compound & system & functional & remark & Hf 4f7/2 relative binding energy (substrate line set to zero) [eV] \\
\hline
hydroxylated ($\bar{1}$11) face of monoclinic-phase HfO$_2$ bearing 2.3 terminal and 2.3 bridging OH groups per square nanometer & surface Hf atom (bonded to 6 O, and to N of the adsorbate; 1.8 Å below the adsorbate-free surface's top heavy atom; one of 2 alike) beside the adsorbed product of the step O-Zr(NMe2)3* + H2O → O-Zr(NMe2)2(OH)* + HNMe2 (earlier: Zr(NMe2)4 binds at O-H and loses NMe2 as HNMe2), surface coverage 0.76 nm⁻² & HSE06 ΔSCF on r2SCAN+rVV10 geometries & its lab check passed, but had no case like this; the product may have lower forms; less sure for a transition metal in a compound & 0.03 \\